{"compound": "MgSn3S4", "space_group": "R-3m", "method": "SevenNet-l3i5 (machine-learned potential)", "G_Hill [GPa]": 22.14, "Hill-averaged Young's modulus [GPa]": 58.75, "elastic tensor component C11 [GPa]": 78.53, "elastic tensor component C12 [GPa]": 40.68, "elastic tensor component C13 [GPa]": 46.83, "elastic tensor component C33 [GPa]": 84.07}
{"compound": "tetragonal Ba2SrRuS6", "space_group": "I4/m, no. 87", "method": "r2SCAN meta-GGA", "theoretical density [g/cm3]": 4.366, "mean NN distance [angstrom]": 2.556, "a-axis length [angstrom]": 6.529, "c-axis lattice parameter [angstrom]": 11.70, "average distance from the S site to its first coordination shell [angstrom]": 2.345}
{"compound": "monoclinic PdTeO3", "space_group": "P21/m, no. 11", "system": "+2% equibiaxial strain in (001), other strain components zero", "method": "N12", "median optical excitation energy [eV]": 4.586}
{"compound": "LiBaOH", "space_group": "P4/nmm", "method": "r2SCAN meta-GGA", "atomic volume [A^3/atom]": 14.5}
{"compound": "Ti2Ta3Si4", "space_group": "P21/c", "method": "HSE06 hybrid DFT", "density of states within about 0.4 eV of the Fermi energy [states/eV per atom]": 0.320}
{"compound": "hexagonal UPt4B", "space_group": "P6/mmm, no. 191", "method": "DFT (PBEsol)", "enthalpy of formation [eV/atom]": -0.45}
{"compound": "monoclinic Co2Pt", "space_group": "C2/m, no. 12", "system": "FM", "method": "v2-sregTM", "density of states within about 0.4 eV of the Fermi energy [states/eV per atom]": 1.009, "electron spin polarization in an energy window around E_F [%]": -60.59, "maximum site-projected spin moment [μB]": 1.840}
{"compound": "orthorhombic NiAgCu6", "space_group": "Pmm2, no. 25", "system": "+2% biaxial strain parallel to (010)", "method": "EAM (force field)", "strain energy E_s [meV atom⁻¹]": 6.066, "avg. in-plane stress (+ = tension) [GPa]": 3.528}
{"compound": "tetragonal NbAu2Co", "space_group": "P4/mmm, no. 123", "method": "PET-OMat-S (machine-learned potential)", "remark": "doubtful: it relaxed to a cell whose proportions differ from the given one's by over 8%", "elastic tensor component C44 [GPa]": 56.19, "ν_VRH": 0.437}
{"compound": "Mg2Cu4SiGeS6Se2", "space_group": "Cm", "method": "DSH", "theoretical electronic band gap [eV]": 2.58}
{"compound": "rhombohedral Ce2Rh3Al", "space_group": "R-3m, no. 166", "system": "lattice parameters set to La2Rh3Al values", "method": "MACE-MPA-0 (machine-learned potential)", "elastic tensor component C44 [GPa]": 20.31, "ν_VRH": 0.341, "longitudinal wave velocity of the polycrystalline aggregate [km/s]": 4.084, "transverse sound velocity v_t of the polycrystalline aggregate [km/s]": 2.008, "Debye temperature Θ_D from the average sound velocity [K]": 249.3}
{"compound": "Heusler Co2FeIn", "space_group": "Fm-3m", "method": "DFT-LDA", "net magnetization [μ_B/atom]": 1.25}
{"compound": "tetragonal SrCuSeF", "space_group": "P4/nmm, no. 129", "system": "-1.5% biaxial strain parallel to (001)", "method": "r2SCAN meta-GGA", "median optical excitation energy [eV]": 6.182, "strain energy E_s [meV atom⁻¹]": 3.009, "avg. in-plane stress (+ = tension) [GPa]": -1.684}
{"compound": "Mn23C6", "space_group": "Fm-3m", "system": "at 1.5 GPa", "method": "SevenNet-l3i5 (machine-learned potential)", "longitudinal wave velocity of the polycrystalline aggregate [km/s]": 6.877, "transverse sound velocity v_t of the polycrystalline aggregate [km/s]": 3.275, "Debye temperature Θ_D from the average sound velocity [K]": 514.5}
{"compound": "trigonal Co2Al3", "space_group": "P-3m1, no. 164", "system": "+2% biaxial strain parallel to (11-20)", "method": "HSE06 hybrid DFT", "density of states within about 0.2 eV of the Fermi energy [states/eV per atom]": 0.521}
{"compound": "cubic VMnFeMg", "space_group": "F-43m, no. 216", "method": "DFT (PBEsol)", "remark": "doubtful", "lowest optical-branch frequency at the BZ center (negative for an imaginary mode) [cm^-1]": 207.3}
{"compound": "triclinic C10ZnMn2O10", "space_group": "P-1, no. 2", "method": "TASK", "remark": "doubtful", "CBM effective mass [m₀]": 3.05}
{"compound": "cubic LuCu6N8", "space_group": "Fm-3m, no. 225", "system": "lattice parameters set to LuCu6O8 values", "method": "SevenNet-l3i5 (machine-learned potential)", "G_Hill [GPa]": 12.78, "Hill-averaged Young's modulus [GPa]": 37.23, "elastic tensor component C11 [GPa]": 149.3, "elastic tensor component C12 [GPa]": 139.3, "elastic tensor component C44 [GPa]": 23.41, "ν_VRH": 0.457}
{"compound": "Cs3PSeS2", "space_group": "Cc", "method": "vdW-DF3-opt1", "remark": "doubtful", "hole conductivity effective mass (directional harmonic mean) [m₀]": 2.178}
{"compound": "tetragonal Pt4Si", "space_group": "P4/nmm, no. 129", "method": "r2SCAN meta-GGA", "density of states within about 0.2 eV of the Fermi energy [states/eV per atom]": 0.535}
{"compound": "monoclinic YMnOTe2", "space_group": "C2/m, no. 12", "method": "PET-OMat-S (machine-learned potential)", "lowest optical-branch frequency at the BZ center (negative for an imaginary mode) [cm^-1]": 44.55}
{"compound": "Ag2ZnSiTe4", "space_group": "I-4", "method": "DFT (PBEsol)", "Debye temperature Θ_D from the average sound velocity [K]": 192.3}
{"compound": "Pt2Ta2SSe7", "space_group": "P3m1", "method": "HSE06+D3(BJ)", "remark": "doubtful: it includes the strain energy of another functional's geometry", "enthalpy of formation [eV/atom]": -0.65}
{"compound": "tetragonal YInOSe2", "space_group": "P4/nmm, no. 129", "method": "optB88-vdW", "theoretical E_g^dir [eV]": 0.467}
{"compound": "orthorhombic CdMnOS", "space_group": "Pmmn, no. 59", "system": "spin-parallel state", "method": "r2SCAN meta-GGA", "density of states within about 0.4 eV of the Fermi energy [states/eV per atom]": 0.224, "electron spin polarization in an energy window around E_F [%]": 41.99, "maximum site-projected spin moment [μB]": 3.785}
{"compound": "monoclinic PtPdSi2", "space_group": "P21/m, no. 11", "system": "+3.6% biaxial strain parallel to (010)", "method": "DFT (PBEsol)", "atomic volume [A^3/atom]": 15.1}
{"compound": "orthorhombic SrPdIrAl5", "space_group": "Imm2, no. 44", "method": "HSE06 hybrid DFT", "atomic volume [A^3/atom]": 19.0}
{"compound": "orthorhombic WTi3O8", "space_group": "Immm, no. 71", "system": "+2.4% biaxial strain parallel to (001)", "method": "r2SCAN meta-GGA", "maximum first-shell bond length around tungsten [angstrom]": 2.006, "perpendicular strain ε_⊥ along the (001) normal [%]": -1.234}
{"compound": "hexagonal lutetium fluoride", "space_group": "P63/m, no. 176", "method": "WC", "theoretical E_g^dir [eV]": 8.023}
{"compound": "orthorhombic Ta3MoSe8", "space_group": "Imm2, no. 44", "system": "ε_[100] = -0.5%, uniaxial", "method": "rev-vdW-DF2", "density of states within about 0.4 eV of the Fermi energy [states/eV per atom]": 0.612, "strain energy E_s [meV atom⁻¹]": 0.298, "uniaxial stress (+ tensile, − compressive) [GPa]": -0.719}
{"compound": "tetragonal perovskite potassium niobate", "method": "DFT (PBEsol)", "CBM effective mass [m₀]": 0.39}
{"compound": "triclinic Ba8Sn3GeP8", "space_group": "P1, no. 1", "method": "HSE06 hybrid DFT", "theoretical electronic band gap [eV]": 0.88}